First-principles data

At the CCSD(T)//ωB97X-D3(BJ) level, gaseous GeHFCl2 (name: dichlorofluorogermane) shows a vertical ionization energy of 12.22 eV.

According to r²SCAN-D4//ωB97X-D3(BJ), gaseous ZrF4(NMe3) (name: tetrafluoro(trimethylamine)zirconium) (remark: not checked against measurements) has a vertical ionization energy of 10.20 eV and an adiabatic ionization energy (the cation is in loosely held pieces) of 8.34 eV.